Simulation summary

Task: estimate the DFT (r2SCAN) result for the (331) surface of cubic Sr2Si [Fm-3m].
Answer: surface energy per unit area 0.58 J/m²

Q: What does DFT (r2SCAN) give for the (10-13) surface plane of Hf1 N1 Zr1 [P3m1, No. 156]?
A: The surface energy per unit area is 2.13 J/m².

Q: What does r2SCAN+rVV10 give for the (20-21) surface plane of Zr3AlC2 MAX phase?
A: The surface energy per unit area is 2.23 J/m².

Task: estimate the DFT (r2SCAN) result for the (105) surface plane of Ru1 Ta2 [I4/mmm, No. 139].
Answer: surface energy per unit area 2.69 J/m²

Q: What does r2SCAN+rVV10 give for the (101) surface of Mg7Au2In [I4/mmm]?
A: The surface energy per unit area is 0.98 J/m².

Task: estimate the r2SCAN+rVV10 result for the (111) surface of Zr4AuIn3 [P4/mmm].
Answer: surface energy per unit area 1.69 J/m²

Q: What does DFT (r2SCAN) give for the (211) surface plane of B6 Ba1 [Pm-3m, No. 221]?
A: The surface energy per unit area is 2.22 J/m².

Task: estimate the DFT (r2SCAN) result for the (312) surface plane of Co1 Ni1 V6 [Pm-3, No. 200] (no spin).
Answer: surface energy per unit area 3.15 J/m²

Q: What does DFT (r2SCAN) give for the (210) surface of LiSrSb [Pnma]?
A: The surface energy per unit area is 0.63 J/m².

Task: estimate the DFT (r2SCAN) result for the (211) surface of MnRhGe4 [I4/mcm].
Answer: surface energy per unit area 0.79 J/m²

Task: estimate the DFT (r2SCAN) result for the (-221) surface plane of Lu1 Mo1 O4 [P-1, No. 2] (remark: perhaps lowered by a distortion).
Answer: surface energy per unit area 1.21 J/m²

Task: estimate the DFT (r2SCAN) result for the (10-1) surface plane of Cu1 Pr2 Si2 [C2/m, No. 12].
Answer: surface energy per unit area 1.11 J/m²

Q: What does r2SCAN+rVV10 give for the (211) surface plane of As2 Ba2 Ca1 [Ibam, No. 72]?
A: The surface energy per unit area is 0.67 J/m².

Q: What does r2SCAN+rVV10 give for the (0001) surface of Ba2CuAg [R3m]?
A: The surface energy per unit area is 0.30 J/m².

Task: estimate the DFT (r2SCAN) result for the (102) surface plane of Hg1 Mg1 Se4 Zn2 [I-4, No. 82].
Answer: surface energy per unit area 0.38 J/m²

Q: What does DFT (r2SCAN) give for the (001) surface plane of Hf3 Mo1 Zn2 [Cmmm, No. 65]?
A: The surface energy per unit area is 1.80 J/m².